{"formula": "PdV5", "sg": "C2/m", "xc": "DFT (PBEsol)", "Debye temperature from elastic constants [K]": 436.8}
{"formula": "In3Ti5", "sg": "Cmmm", "xc": "r2SCAN meta-GGA", "Debye temperature from elastic constants [K]": 345.4}